CaYO2Cl (C2/m) by r2SCAN+D3(BJ)-ATM -> electron effective mass m* 0.46 m_0
WMnCa2N4 (Pmn2_1), neutral Ca-on-Mn antisite (Ca_{Mn}), 32 atoms per supercell, pure elements as reference by HSE06 -> formation energy E_f -1.41 eV
IrHfGe (P6_3mc) by GGA-PBEsol -> atomic volume 16.8 Å³ per atom
SnVS4(001) surface (P2_1/c), thickness t = 9.3 Å by r²SCAN (remark: doubtful) -> E_vac − E_CBM 4.95 eV
ZnAuYLa (P4mm) by GGA-PBEsol -> DOS within ~0.4 eV of EF 0.879 states/eV per atom
NbHf2Te2 (I4/mmm), ultrathin sheet, 1 layer thick by SCAN+rVV10 -> vacuum work function 4.03 eV
ruthenium dioxide (RuO2) (Pa-3), P-for-O substitution (P_{O}), 1 of 32 replaced by HSE06 -> DOS within ~0.4 eV of EF 0.312 states/eV per atom
Mo3TaSe8 (Pm), ultrathin sheet, 1 layer thick by rVV10 -> DOS within ~0.2 eV of EF 0.437 states/eV per atom
Bi2CdMgCs2 (P-4m2), neutral Cs-site vacancy (V_{Cs}), 24-atom supercell by GGA-PBEsol -> DOS within ~0.4 eV of EF 0.332 states/eV per atom
magnesium sulfide (MgS) (Pmmn), Au-for-Mg substitution (Au_{Mg}) (site 2 of 2), 1 of 24 replaced by r²SCAN -> substitutional energy 4.36 eV
strontium nitride fluoride (Sr2NF) (Fd-3m) by r2SCAN+D4 -> calculated energy band gap 1.77 eV
TiRh2Ni (P4/mmm), neutral Ni-on-Ti antisite, 32-atom cell, from the pure elements by PET-OMat-S (machine-learned potential) -> formation energy E_f 2.90 eV
PuSrO4 (R-3m), Ta-for-Pu substitution (Ta_{Pu}), 14.3% Ta-doped by HSE06 -> total magnetic moment per cell 11 μB, maximum site-projected spin moment 2.587 μB
Hf2MnPd9 (P4/mmm) by LDA -> DOS within ~0.4 eV of EF 0.509 states/eV per atom, spin polarisation of the electronic states near the Fermi level 16.78 %, maximum site-projected spin moment 3.828 μB
NbYSe4 (C2/c) by HSE06 -> calculated energy band gap 0.36 eV
HgAg2SiSe3Te(010) surface (Cm), thickness t = 16.7 Å by LDA -> calculated energy band gap 0.58 eV